First-principles data

| crystal | space group | method | result |
|---|---|---|---|
| UOI4 | I4/m, no. 87 | r²SCAN+D4 | ρ 5.58 g/cm3; energy above the convex hull of competing phases 74 meV per atom |
| Cs2AuScI6 | Fm-3m | r²SCAN+rVV10 | magnetic moment per atom 0.00 Bohr magnetons per atom |